Simulation summary

Formula	Symmetry	System	Method	Remark	Formation energy [eV]
GaAl4Se7	Pmn21	neutral Al-on-Se antisite (site 1 of 4), 24-atom cell, from the pure elements	r2SCAN+SOC	doubtful: it includes the strain energy of another functional's geometry	1.89
monoclinic La4SbAs2Te	P2/m	neutral missing Te atom (VTe), 32-site supercell, all Δμ = 0 relative to the elemental phases	DFT (PBEsol)	-	4.13
C14 Nb2Ni3Si	-	neutral missing Si atom (VSi), 36-site supercell, all Δμ = 0 relative to the elemental phases	r2SCAN+rVV10	doubtful: it includes the strain energy of another functional's geometry	4.14
LaNiRuGe2	I-4m2	neutral Ni-on-Ru antisite, 25-atom cell, from the pure elements	vdW-DF2	doubtful: it includes the strain energy of another functional's geometry	-0.32